r2SCAN gives Sr2Ca2SbBiO in I4mm (+2% strain along the [001] axis, no transverse cell relaxation) (remark: doubtful) a mean high-frequency relative permittivity of 7.794 and a static refractive index n(0) averaged over directions of 2.792.
PBEsol predicts that La2Hf2O7 in C2/m has a mean high-frequency relative permittivity of 3.765 and a static refractive index n(0) averaged over directions of 1.940.
PBEsol predicts that InSbF6 in C2/m (+0.75% shear, axes [100] and [010]) has a mean high-frequency relative permittivity of 2.787 and a static refractive index n(0) averaged over directions of 1.669.
r2SCAN gives Mg2SnGe2O8 in C2/m a mean high-frequency relative permittivity of 3.374 and a static refractive index n(0) averaged over directions of 1.837.
PBEsol gives Sr2IrH5 in I4mm (remark: doubtful) a mean high-frequency relative permittivity of 7.875 and a static refractive index n(0) averaged over directions of 2.806.
PBEsol gives Mg2HgZnSe4 in I-42m (remark: doubtful) a mean high-frequency relative permittivity of 6.891 and a static refractive index n(0) averaged over directions of 2.625.
PBEsol gives K2Na2GeO4 in C2/m (remark: doubtful) a mean high-frequency relative permittivity of 3.868 and a static refractive index n(0) averaged over directions of 1.967.
r2SCAN predicts that K3Cu2AgC6 in C2/m has a mean high-frequency relative permittivity of 3.587 and a static refractive index n(0) averaged over directions of 1.894.